According to DFT-r2SCAN, Al3NiPd2Y3 (space group P-6, #174) has a density of states within about 0.4 eV of the Fermi level of 0.641 states/eV per atom.
According to DFT-r2SCAN, a zinc-for-cobalt substitution (Zn(Co)) in Al3Co (space group P4/mmm, #123) (site fraction 1/8) has a density of states within about 0.4 eV of the Fermi level of 0.434 states/eV per atom.
At the DFT-PBE level, a neutral zirconium monovacancy (V(Zr)) in CNZr3 (space group R3c, #161) (30 atoms per supercell) shows a density of states within about 0.4 eV of the Fermi level of 0.607 states/eV per atom.
According to DFT-PBEsol, a zinc-for-copper substitution (Zn(Cu)) (next to 4 Co, 4 Cu and 4 Fe) in Co3Cu3Fe2 (space group P4mm, #99) (x_Zn = 8.33%) has a density of states within about 0.4 eV of the Fermi level of 0.866 states/eV per atom, a spin polarisation near the Fermi level of -45.89 %, a net spin moment of the cell of 38.3 μB and a largest spin moment on one atom of 2.594 μB.
At the rev-vdW-DF2 level, a neutral hafnium-on-copper antisite defect (Hf(Cu)) in MoSi2-type CuHf2 (biaxially strained by -0.8% in the (001) plane, cell of 27 atoms) shows a density of states within about 0.4 eV of the Fermi level of 0.775 states/eV per atom.
At the DFT-PBE level, Mg3Ni18Pt2B6 (space group Fmm2) (middle pair) (remark: doubtful) shows a density of states within about 0.4 eV of the Fermi level of 0.711 states/eV per atom.
At the RPBE level, a neutral silicon monovacancy (V(Si)) (next to 1 Si and 3 Sn) in GeSi2Sn (space group P3m1, #156) (36 atoms per supercell) shows a density of states within about 0.4 eV of the Fermi level of 0.178 states/eV per atom.
At the DFT-PBE level, an antimony-for-platinum substitution (Sb(Pt)) in PtSeTe (space group P3m1, #156) (site fraction 1/9) shows a density of states within about 0.4 eV of the Fermi level of 0.347 states/eV per atom.
At the DFT-PBEsol level, Al3CuNiPt (space group P4mm, #99) shows a density of states within about 0.4 eV of the Fermi level of 0.304 states/eV per atom.
At the DFT-PBEsol level, an arsenic-for-silicon substitution (As(Si)) (site 4 of 4) in MoSi8W3 (space group P2/m, #10) (site fraction 1/16) shows a density of states within about 0.4 eV of the Fermi level of 0.176 states/eV per atom.
At the DFT-r2SCAN level, Ba substituting for Cs in CsRb3 (space group Fm-3m) (1 in 8) shows a density of states within about 0.4 eV of the Fermi level of 0.954 states/eV per atom.
At the DFT-r2SCAN level, CGe3Si4 (space group P-43m, #215) shows a density of states within about 0.4 eV of the Fermi level of 0.054 states/eV per atom and an energy of mixing from SiC and SiGe in the F-43m structure of 284.9 meV/atom.